DFT results

| compound | case | functional | remark | result |
|---|---|---|---|---|
| bare (001)-oriented monoclinic HfO2, reconstructed | recoil ejection of O from the surface, O bonded to 4 Hf atoms of the slab and 2.13 Å lower than the highest atom, initial velocity along the outward normal, 1.06 nm² supercell, T = 0 K | r²SCAN molecular dynamics | not checked against measurements | estimated residual outward kinetic energy of O after escape, for a recoil energy of 13.89 eV 0.36 eV |
| bare tetragonal SrTiO3(001), SrO-ended | recoil ejection of O from the surface, kick along the outward normal to the O atom, which has 1 O-Ti and 4 O-Sr bonds to the surface and is outermost, 1.21 nm² cell at 0 K | r²SCAN molecular dynamics | not checked against measurements; the fragment may still share charge with the slab where its flight was stopped | estimated residual outward kinetic energy of O after escape, for a recoil energy of 10.05 eV 0.50 eV |